Simulation summary

[PBEsol+DMFT] Mn2CoAl3 (P4/mmm): largest long-lived d-shell local moment in the paramagnetic state = 2.229 μ_B, largest instantaneous d-shell magnetic moment = 2.736 μ_B
[PBEsol+DMFT] TiFe4In (F-43m), neutral antisite iron on the titanium sublattice, supercell of 24 atoms: largest long-lived d-shell local moment in the paramagnetic state = 2.535 μ_B, largest instantaneous d-shell magnetic moment = 2.765 μ_B
[PBEsol+DMFT] alpha-bismuth ferrite, lithium at the iron position, substituted fraction x = 1/8: largest long-lived d-shell local moment in the paramagnetic state = 4.675 μ_B, largest instantaneous d-shell magnetic moment = 4.704 μ_B
[PBEsol+DMFT] Ti3SnO (Cmcm): largest long-lived d-shell local moment in the paramagnetic state = 0.198 μ_B, largest instantaneous d-shell magnetic moment = 1.645 μ_B, ratio of the quasiparticle effective mass to the band mass = 1.285
[PBEsol+DMFT] CoCu3Al4(110) surface (P4/mmm), 6.2 Å thick film: largest long-lived d-shell local moment in the paramagnetic state = 0.476 μ_B, largest instantaneous d-shell magnetic moment = 1.391 μ_B, ratio of the quasiparticle effective mass to the band mass = 1.550
[PBEsol+DMFT] ZrV2Ga4 (I4/mmm): largest long-lived d-shell local moment in the paramagnetic state = 0.231 μ_B, largest instantaneous d-shell magnetic moment = 1.906 μ_B
[PBEsol+DMFT] CrPt2Au (P4/mmm), zinc at the platinum position, substituted fraction x = 1/16: largest long-lived d-shell local moment in the paramagnetic state = 3.839 μ_B, largest instantaneous d-shell magnetic moment = 4.012 μ_B
[PBEsol+DMFT] NbReSe4 (Pm): largest long-lived d-shell local moment in the paramagnetic state = 0.040 μ_B, largest instantaneous d-shell magnetic moment = 1.687 μ_B